Computed values

formula & case & functional & remark & result \\
\hline
Si(110) slab with H atoms on the remaining surface sites & band of the bend of SiH bonded to three Si (4 modes per cell) beside the reacting site before the step Ge2H6(g) → GeH3* + GeH3* (at two bonded surface atoms (bare Si and bare Ge)), in-plane cell area of 1.3 nm² & DFT (PBEsol) & not checked against measurements; rough, from few k-points & infrared intensity (per cell, summed over both in-plane directions) 1100 km/mol \\
α-cristobalite SiO₂(101) surface with 4.9 single silanol groups per nm² & band of the bend of OH bonded to Si (3 modes per cell) at the reacting site after the step O-H* + Mo(NMe2)4 → O-Mo(NMe2)3* + HNMe2, in-plane cell area of 1.6 nm² & r2SCAN+rVV10 & not checked against measurements; the product may have lower forms & infrared intensity (per cell, field normal to the surface) 94 km/mol \\
amorphous InGaZnO4 with 6.9 OH per nm² & band of the antisymmetric deformation of CH3 bonded to Si (4 modes per cell) at the reacting site after the step O-H* + O-SiMe2(NMe2)* → (O)2SiMe2* + HNMe2 (earlier: SiMe2(NMe2)2 binds at O-H and loses NMe2 as HNMe2), 1.2 nm² cell & rev-vdW-DF2 & not checked against measurements; one small patch, and a learned potential made the glass; the product may have lower forms & infrared intensity (per cell, field normal to the surface) 2.1 km/mol \\
Ru(0001) with a (2×2) O adlayer at quarter-monolayer coverage in hcp hollows & band of the twist of CH2 bonded to C and Ru (mixed with the C-C stretch of CH bonded to two C and Pt; bend of CH bonded to two C and Pt; one mode per cell) at the reacting site after the step Pt(MeCp)Me3 → C9H15Pt* + H* (Pt(MeCp)Me3 dissociates at a C-H bond of the ring's methyl), in-plane cell area of 1.0 nm² & r2SCAN+rVV10 & not checked against measurements; the product may have lower forms & infrared intensity (per cell, field normal to the surface) 1.9 km/mol \\
H-terminated Si₀.₅Ge₀.₅(100)-(2×1) (one H per dimer atom) & band of the rock of CH3 bonded to N (mixed with the rock of CH3 bonded to C; the lower in wavenumber of 2 such; 6 modes per cell) at the reacting site after the step Si-H* + Hf(NEtMe)4 → Si-Hf(NEtMe)3* + HNEtMe, in-plane cell area of 1.2 nm² & rev-vdW-DF2 & not checked against measurements; one random arrangement of the alloy; the product may have lower forms & infrared intensity (per cell, field normal to the surface) 8.9 km/mol \\
fully OH-covered Si-face 4H-SiC(0001) surface (one OH on each surface Si) & band of the O-H stretch of hydrogen-bonded OH bonded to Si (11 modes per cell) at the reacting site before the step O-H* + HfCl4 → O-HfCl3* + HCl, in-plane cell area of 1.0 nm² & DFT (PBEsol) & not checked against measurements; an idealized termination & infrared intensity (per cell, field normal to the surface) 100 km/mol \\
amorphous HfO₂ with a surface OH density of 6.7 nm⁻² & band of the O-H stretch of hydrogen-bonded OH bonded to two Hf (the higher in wavenumber of 2 such; one mode per cell) at the reacting site after the step O-HfCl3* + H2O → O-HfCl2(OH)* + HCl (earlier: HfCl4 binds at O-H and loses Cl as HCl), in-plane cell area of 1.2 nm² & DFT (PBEsol) & not checked against measurements; one small patch, and a learned potential made the glass; the product may have lower forms & infrared intensity (per cell, field normal to the surface) 32 km/mol \\
W(110)-(2×1)-O surface, 0.5 ML O in threefold hollows & band of the umbrella of CH3 bonded to Si (3 modes per cell) at the reacting site after the step SiMe3(NMe2) → SiMe3* + NMe2*, in-plane cell area of 1.1 nm² & r2SCAN+rVV10 & not checked against measurements; the product may have lower forms & infrared intensity (per cell, field normal to the surface) 13 km/mol \\